Simulation summary

According to rVV10, a substitutional Ta impurity at the Sn site (TaSn) in SnSb2Te4 (R-3m) (1 out of 4) has a net spin moment of the cell of 0.984 μB and a largest spin moment on one atom of 0.682 μB.

At the PBEsol level, a substitutional Nb impurity at the Zr site (NbZr) in Ba2ZrTiO6 (barium zirconium titanium oxide) (P4mm) (1 out of 4) (remark: doubtful) shows a net spin moment of the cell of 0.259 μB and a largest spin moment on one atom of 0.030 μB.

At the r²SCAN level, a substitutional Al impurity at the Pt site (AlPt) (site 2 of 2) in HfPt3S8 (hafnium platinum sulfide) (C2/m) (1 out of 9) (remark: doubtful) shows a net spin moment of the cell of 0.311 μB and a largest spin moment on one atom of 0.057 μB.

According to DD-RSH-CAM, a substitutional Cd impurity at the Ga site (CdGa) (site 3 of 7) in Ga7AlTe2Se6 (P3m1) (1 out of 28) (remark: doubtful) has a net spin moment of the cell of 1 μB.

At the DD-r2SCANH level, a substitutional Ga impurity at the Mn site (GaMn) in Tl2MnSnCl6 (thallium manganese tin chloride) (R-3) (1 out of 4) (remark: not the ground state) shows a net spin moment of the cell of 16 μB and a largest spin moment on one atom of 4.578 μB.

At the r2SCAN+rVV10 level, a substitutional Co impurity at the Al site (CoAl) in chalcopyrite AgAlTe2 (1 out of 8) shows a net spin moment of the cell of 2 μB and a largest spin moment on one atom of 2.176 μB.

According to r²SCAN, Na substituting for Ba in Ba3W2O9 (R-3c) (1 in 6) has a net spin moment of the cell of 1 μB and a largest spin moment on one atom of 0.649 μB.

According to PBEsol, the neutral Se vacancy (VSe) (site 4 of 4) in KCr5Se8 (potassium chromium selenide) (C2/m) (28-atom supercell) (remark: doubtful: it relaxed to a cell whose proportions differ from the given one's by over 8%) has a net spin moment of the cell of 31.91 μB and a largest spin moment on one atom of 3.283 μB.

At the r2SCAN+D3(BJ) level, the neutral In vacancy (VIn) (site 3 of 3) in In3Ga4P6As (Cm) (28-atom supercell) (remark: doubtful: the moment doesn't fit the electron count, so bands are partly filled on this k-mesh) shows a net spin moment of the cell of 1.865 μB and a largest spin moment on one atom of 0.434 μB.

At the PBEsol level, a substitutional Zn impurity at the Ga site (ZnGa) (site 4 of 4) in ScGa4Al3N8 (scandium gallium aluminum nitride) (Cm) (1 out of 8) (remark: doubtful) shows a net spin moment of the cell of 0.104 μB and a largest spin moment on one atom of 0.029 μB.

According to PBEsol, Fe substituting for Ti in Mg2TiO4 (P4122) (1 in 4) has a net spin moment of the cell of 2 μB and a largest spin moment on one atom of 1.755 μB.

At the r²SCAN level, neutral antisite Pt on the Ni sublattice (PtNi) (next to 4 Ni and 8 Pt) in intermetallic MoPt4Ni3 (C2/m) (32-atom supercell) (remark: doubtful) shows a net spin moment of the cell of 10.6 μB.

At the rVV10 level, Bi substituting for Mo (site 1 of 2) in WMoS3Se (Imm2) (1 in 4) (remark: doubtful) shows a net spin moment of the cell of 0.249 μB and a largest spin moment on one atom of 0.062 μB.

At the PBEsol level, Al substituting for B (7-fold site) in FeB4 (P63/mmc) (1 in 32) (remark: doubtful) shows a net spin moment of the cell of 3.643 μB and a largest spin moment on one atom of 0.959 μB.

At the PBEsol+SOC level, a substitutional Ta impurity at the Y site (TaY) (site 2 of 3) in B-type Y2O3 (1 out of 18) shows a net spin moment of the cell of 1.972 μB, a largest spin moment on one atom of 0.848 μB and a largest orbital moment on one atom, in size of 0.117 μB.

At the r2SCAN+D3(BJ)-ATM level, a neutral F vacancy in Na2IrF6 (P-31m) (27-atom cell) shows a net spin moment of the cell of 2 μB and a largest spin moment on one atom of 0.558 μB.